Calculated properties

amorphous In2O3, O atom (neighbours In at 2.10 Å (which has 5 O), In at 2.15 Å (5 O), In at 2.17 Å (6 O), In at 2.18 Å (6 O)), defect-free, quenched sample 6 by DFT-r2SCAN (remark: not checked against measurements; a learned potential made the glass) -> initial-state O 1s binding-energy shift (relative to its element's mean in the defect-free film) 0.35 eV
amorphous In-Ga-Zn oxide (In:Ga:Zn = 2:1:2), O atom (bonded to 3 In; 2.97 Å from the defect) at an O vacancy holding one H (charge +1; as H on metal; the missing O was bonded to 3 In and 1 Zn; nearest metals In at 1.8 Å, Zn at 2.0 Å, In at 2.2 Å, Ga at 3.5 Å and Zn at 3.7 Å) by DFT-r2SCAN (remark: not checked against measurements; a learned potential made the glass; includes a lasting rearrangement of the glass; without the cell's charged background, about 0.2 eV higher per unit of positive charge; with the core hole its sign may differ) -> initial-state O 1s binding-energy shift (relative to its element's mean in the defect-free film) -0.46 eV, initial-state O 1s binding-energy shift (relative to the same atom without the defect) 0.12 eV
indium zinc oxide (amorphous, 1 In per 1 Zn), O atom (bonded to 4 In; to 3 In without the defect; 3.82 Å from the defect) at interstitial H (charge -1; as a hydroxyl; nearest metals Zn at 2.6 Å, Zn at 2.6 Å, In at 2.7 Å, In at 2.7 Å and Zn at 3.0 Å) by DFT-r2SCAN (remark: not checked against measurements; a learned potential made the glass; it may ionize in a larger cell; metals trap two of the electrons, and in HSE06 such forms are almost never as stable as charge +1; includes a lasting rearrangement of the glass; without the cell's charged background, about 0.2 eV higher per unit of positive charge; with the core hole its sign may differ) -> initial-state O 1s binding-energy shift (relative to its element's mean in the defect-free film) 0.22 eV, initial-state O 1s binding-energy shift (relative to the same atom without the defect) 0.34 eV
amorphous indium gallium zinc oxide with an atomic ratio of In:Ga:Zn = 4:2:3, O atom (neighbours Ga at 1.93 Å (which has 3 O), Zn at 2.06 Å (5 O), In at 2.11 Å (6 O), In at 2.30 Å (6 O); 3.07 Å from the defect) at an O vacancy (charge 0; the missing O was bonded to 1 In, 1 Ga and 1 Zn; nearest metals Ga at 1.7 Å, Zn at 1.9 Å, In at 2.4 Å, Zn at 3.0 Å and Zn at 3.5 Å) by DFT-r2SCAN (remark: not checked against measurements; a learned potential made the glass; with the core hole its sign may differ) -> initial-state O 1s binding-energy shift (relative to its element's mean in the defect-free film) -0.07 eV, initial-state O 1s binding-energy shift (relative to the same atom without the defect) -0.26 eV